{"compound": "orthorhombic Ta3WHfC5", "space_group": "Imm2", "method": "PET-MAD-S 1.6 (machine-learned potential)", "lowest zone-center optical phonon frequency (negative if imaginary) [1/cm]": -47.45}
{"compound": "rhombohedral zinc silicon nitride (ZnSiN2)", "space_group": "R3m", "system": "+2.4% (0001) biaxial strain, out-of-plane dimension fixed", "method": "LDA", "lowest zone-center optical phonon frequency (negative if imaginary) [1/cm]": 168.7}
{"compound": "B1 tantalum carbide", "system": "-2.4% isotropic strain within the (001) plane", "method": "PBEsol", "lowest zone-center optical phonon frequency (negative if imaginary) [1/cm]": 523.7}
{"compound": "anatase hafnium oxide", "method": "PBEsol", "lowest zone-center optical phonon frequency (negative if imaginary) [1/cm]": 116.7, "direction-averaged optical dielectric constant": 4.140, "long-wavelength refractive index n∞ averaged over polarisation directions": 2.035, "birefringence n∥ − n⊥ relative to the optic axis": -0.025, "experimental value": "HfO2 (phase not stated): electronic permittivity = 4 (refractive index squared), refractive index = 1.95 (infrared)"}
{"compound": "half-Heusler HfPtGe", "space_group": "F-43m", "method": "PET-MAD-S 1.6+D3(BJ) (machine-learned potential)", "lowest zone-center optical phonon frequency (negative if imaginary) [1/cm]": 170.9}
{"compound": "orthorhombic PtCuAlAs", "space_group": "Pmn21", "method": "MACE-MPA-0 (machine-learned potential)", "remark": "doubtful: it relaxed to a cell whose proportions differ from the given one's by over 8%", "lowest zone-center optical phonon frequency (negative if imaginary) [1/cm]": 58.64}
{"compound": "PdZnAl", "space_group": "F-43m", "method": "PBE", "lowest zone-center optical phonon frequency (negative if imaginary) [1/cm]": 185.1}
{"compound": "In4GaAl2P7", "space_group": "R3m", "method": "SevenNet-0+D3(BJ) (machine-learned potential)", "lowest zone-center optical phonon frequency (negative if imaginary) [1/cm]": 30.42}
{"compound": "orthorhombic SnSi2Ge3", "space_group": "Imm2", "system": "uniaxially strained by +0.5% along [001]", "method": "PBEsol", "lowest zone-center optical phonon frequency (negative if imaginary) [1/cm]": 61.56}
{"compound": "α-germanium telluride", "method": "PET-OMAD-S (machine-learned potential)", "lowest zone-center optical phonon frequency (negative if imaginary) [1/cm]": 76.49}
{"compound": "orthorhombic ordered Si0.5Sn0.5", "space_group": "Pmma", "system": "+0.75% isotropic strain within the (001) plane", "method": "GFN1-xTB (tight binding)", "lowest zone-center optical phonon frequency (negative if imaginary) [1/cm]": 15.68}
{"compound": "TaWMoS6", "system": "sheet, +2.4% biaxial strain in its plane", "method": "r²SCAN", "lowest zone-center optical phonon frequency (negative if imaginary) [1/cm]": 91.05}
{"compound": "rock-salt sodium chloride", "system": "uniaxial strain ∥ [001]: +2%, transverse dimensions constant", "method": "PET-MAD-S 1.6 (machine-learned potential)", "lowest zone-center optical phonon frequency (negative if imaginary) [1/cm]": 143.9}
{"compound": "IrNi3Si4", "space_group": "Pm", "method": "GFN1-xTB (tight binding)", "remark": "doubtful: it relaxed to a cell whose proportions differ from the given one's by over 8%", "lowest zone-center optical phonon frequency (negative if imaginary) [1/cm]": 79.31}
{"compound": "HfGeO4", "space_group": "P-4m2", "method": "SevenNet-l3i5 (machine-learned potential)", "lowest zone-center optical phonon frequency (negative if imaginary) [1/cm]": -79.69}
{"compound": "tetragonal ordered Li3P0.5As0.5", "space_group": "P4/mmm", "method": "PET-OMAD-S (machine-learned potential)", "lowest zone-center optical phonon frequency (negative if imaginary) [1/cm]": 75.38}